## bare α-Al2O3(0001), surface Al atom (bonded to 6 O; 0.7 Å below the adsorbate-free surface's top heavy atom) beside reacted GeCl4 (split into Cl3Ge (on Al and O) and Cl (on Al)), coverage 0.73 per nm²
HSE06 ΔSCF on r2SCAN+rVV10 geometries results
remark: its lab check passed, but had no case like this; other products may be lower
binding energy offset of the aluminum 2p3/2 photoemission peak from the substrate's own peak: 0.08 eV

## RuAl(110) (clean surface), surface Al atom (bonded to 6 Ru and 3 Al, and to C and Co of the adsorbate; 0.1 Å below the adsorbate-free surface's top heavy atom) beside intact adsorbed dicobalt hexacarbonyl tert-butylacetylene, coverage 1.00 per nm²
RPBE ΔSCF on r2SCAN+rVV10 geometries results
remark: its lab check passed, but had no case like this; at best metastable, as a reacted form is lower
binding energy offset of the aluminum 2p3/2 photoemission peak from the substrate's own peak: 0.39 eV

## AlN(10-10) (clean surface), surface Al atom (bonded to 3 N, and to Br of the adsorbate; 0.1 Å below the adsorbate-free surface's top heavy atom) beside intact adsorbed HBr, coverage 1.08 per nm²
HSE06 ΔSCF on r2SCAN+rVV10 geometries results
remark: its lab check passed, but had no case like this; at best metastable, as a reacted form is lower
binding energy offset of the aluminum 2p3/2 photoemission peak from the substrate's own peak: 0.72 eV

## bare NiAl(110), surface Al atom (bonded to 6 Ni and 4 Al, and to O of the adsorbate; 0.1 Å above the adsorbate-free surface's top heavy atom; one of 2 alike) beside adsorbed atomic O, coverage 1.08 per nm²
RPBE ΔSCF on r2SCAN+rVV10 geometries results
remark: its lab check passed, but had no case like this
binding energy offset of the aluminum 2p3/2 photoemission peak from the substrate's own peak: 0.30 eV